r2SCAN+U+rVV10 gives Ni14O13F2 in Immm a formation energy of -1.3 eV per atom.

r2SCAN+rVV10 gives platinum aluminum selenide (Pt3Al2Se6) in Pnnm, orthorhombic (no spin) a formation energy of -0.7 eV per atom.

r²SCAN predicts that Hf2SiO6 in P2/c has a net magnetic moment μ of 0.0 μB per atom.

r2SCAN+rVV10 gives a (7 1 -2) slab of Li5Cd2In2Bi5 intermetallic in C2/m, monoclinic a specific surface energy of 0.4 J/m^2.

r²SCAN gives Fe9Sn intermetallic in C2/m, monoclinic a largest site-resolved magnetic moment of 2.84 Bohr magnetons, a μ_0M_s of 2.17 T, an absolute spin polarisation at the Fermi level of 47 % and a ferromagnetic stabilization energy relative to the lowest competing magnetic order of 60 meV per magnetic atom.

r²SCAN gives indium niobium oxide (In2NbO5) in Pc, monoclinic a formation energy of -2.2 eV per atom.

r²SCAN predicts that lanthanum bismuth sulfide (La2BiS) in R-3m, rhombohedral has a density ρ of 6.96 g cm⁻³, an energy of cohesion of 5.08 eV per atom and an electronic DOS g(E_F) of 0.517 per eV per atom.

r²SCAN gives strontium scandium rhodium sulfide (SrScRhS4) in P21/m, monoclinic a formation energy of -1.7 eV per atom.

r2SCAN+rVV10 gives manganese iron tin selenide (MnFeSnSe3) in C2/m, monoclinic a computed electronic band gap of 0.0 eV.

r²SCAN gives a delafossite CuEuO2(01-12) slab a vacuum work function of 4.2 eV.

r²SCAN predicts that RbNa(NO3)2 in Pc has a volume per atom of 15 Å³ per atom.

r²SCAN predicts that Ni3Cu3Te in C2/m has a volume per atom of 14 Å³ per atom.

r2SCAN+rVV10 gives cesium cadmium palladium sulfide (Cs4Cd5PdS8) in C2, monoclinic a net magnetic moment μ of 0.0 μB per atom.

HSE06+D3 predicts that Mn3HTe2Br in P2221 has a net magnetic moment μ of 0.0 μB per atom.

GGA-PBEsol predicts that Be18Co2TiScSi4 in I4/mcm, tetragonal has a shear modulus of elasticity of 121 GPa and a Young's modulus E of 279 GPa.

r2SCAN+rVV10 gives TiSbTe4 in P4/mcc a density ρ of 6.60 g cm⁻³, an energy relative to competing phases of 139 meV per atom, an energy of cohesion of 3.28 eV per atom and an electronic DOS g(E_F) of 0.57 per eV per atom.